We ran r2SCAN on HSE06 geometries on the Be-vacancy pair (Be_C–V_C) in diamond (C) (charge +1, spin 1/2, about Cs symmetry, nucleus: Be with 6 C at 1.95 to 2.07 Å, part of the defect, 2.03 Å from the atom with the most spin) (remark: may not be the lowest state of this charge) and found that its isotropic hyperfine coupling constant for ⁹Be is 5.49 MHz, its ⁹Be dipolar HFC constant A_dip (A∥ = A_iso + 2A_dip) is -2.92 MHz, its ⁹Be quadrupole coupling constant is 1.14 MHz and its integrated spin magnetization in the atom's Voronoi volume is 0.114 electrons. We ran PBEsol on HSE06 geometries on B on C's site next to Be on Si's site in 4H-SiC (P63mc) (4H polytype, charge -2, spin 1/2, on the hexagonal site of Si and the quasi-cubic site of C, about Cs symmetry, nucleus: Be with 3 C at 1.85 Å and 1 B at 2.12 Å, part of the defect, 2.12 Å from the atom with the most spin) and found that its isotropic hyperfine coupling constant for ⁹Be is -4.28 MHz, its ⁹Be dipolar HFC constant A_dip (A∥ = A_iso + 2A_dip) is -3.04 MHz, its ⁹Be quadrupole coupling constant is 1.01 MHz and its integrated spin magnetization in the atom's Voronoi volume is 0.154 electrons. We ran PBEsol on HSE06 geometries on Be on Al's site next to a vacancy of N in wurtzite AlN (P63mc) (charge -1, spin 1/2, about Cs symmetry, nucleus: Be with 3 N at 1.71 to 1.72 Å, part of the defect, 3.39 Å from the atom with the most spin) and found that its isotropic hyperfine coupling constant for ⁹Be is 0.21 MHz, its ⁹Be dipolar HFC constant A_dip (A∥ = A_iso + 2A_dip) is -0.17 MHz, its ⁹Be quadrupole coupling constant is 1.85 MHz and its integrated spin magnetization in the atom's Voronoi volume is 0.008 electrons. We ran HSE06 hybrid DFT on Be on B's site next to Si on B's site in h-BN (P63/mmc) (at the measured lattice, charge +1, spin 1/2, about C1 symmetry, nucleus: Be with 3 N at 1.55 to 1.58 Å, part of the defect, 1.58 Å from the atom with the most spin) and found that its isotropic hyperfine coupling constant for ⁹Be is 3.83 MHz, its ⁹Be dipolar HFC constant A_dip (A∥ = A_iso + 2A_dip) is -1.02 MHz, its ⁹Be quadrupole coupling constant is 2.38 MHz, its nuclear quadrupole coupling asymmetry η is 0.35, its integrated spin magnetization in the atom's Voronoi volume is 0.000 electrons and its atomic s spin population ρs (PAW sphere) is -0.003 electrons. We ran DD-PBE0 on HSE06 geometries on the Al-Be pair (Al_Ga–Be_Ga) in beta-Ga2O3 (charge +1, spin 1, on the Ga site with 4 O at a mean 1.84 Å and the Ga site with 6 O at a mean 2.00 Å, about C1 symmetry, nucleus: Be with 4 O at 1.59 to 1.80 Å, part of the defect, 1.8 Å from the atom with the most spin) and found that its isotropic hyperfine coupling constant for ⁹Be is 3.05 MHz, its ⁹Be dipolar HFC constant A_dip (A∥ = A_iso + 2A_dip) is 0.64 MHz, its ⁹Be quadrupole coupling constant is -0.98 MHz and its integrated spin magnetization in the atom's Voronoi volume is -0.014 electrons.